DFT-r2SCAN gives the (101) surface of Ti2TaMn3 (P4/mmm) (11.3 Å film) (remark: doubtful) an electronic density of states near the Fermi level (within about 0.2 eV) of 0.995 states/eV per atom.

MVS gives the (0 0 1) Ca2SiO4 surface (C2/c) (film 5.9 angstroms in thickness) an ionisation energy of 6.74 eV.

DFT-r2SCAN predicts that the (10-10) Y3PtAl3Ge2 surface (P-62m) (film 18.0 angstroms in thickness) has an electronic density of states near the Fermi level (within about 0.2 eV) of 0.336 states/eV per atom.

N12 gives a neutral Cl vacancy (3-fold site) in EuCl2 (Pnma) (24-atom cell) a total spin moment ms of the cell of 57 μ_B and a maximum site-projected spin moment of 6.780 μ_B.

DFT-r2SCAN predicts that BaSrZrTaO6 (F-43m) has a calculated density of 7.041 g/cm³, an average nearest-neighbor distance of 2.202 Å, a lattice parameter a of 8.240 Å, an average bond length from Ba to its 12 closest atoms of 2.914 Å and an average bond length from Sr to its 12 closest atoms of 2.914 Å.

MACE-MPA-0 (machine-learned potential) gives K2Ir2TeSe3 (Cm) a polycrystalline transverse sound velocity of 1.943 km s⁻¹ and a Debye temperature from elastic constants of 221.3 K.

r2SCAN+SOC predicts that the (100) surface of WPt3 (Pmmn) (6.8 Å film) has an electron work function of 5.27 eV.

DFT (LDA) predicts that the (10-10) surface of PdNi5 (P-3m1) (6.6 Å film) has a magnetic moment of 0.62 μ_B/atom.